First-principles data

At the at 1064 nm, r2SCAN carried to HSE06's gap by Miller's rule level, Pb(IO3)F (No. 6) (wavelength: 1064) shows a largest phase-matched effective d at 1064 nm of 1.54 pm/V, a phase-matched d²/n³ at 1064 nm of 0.34 pm²/V², a powder's d at 1064 nm of 1.92 pm/V and a largest d for like polarisations at 1064 nm of 3.93 pm/V.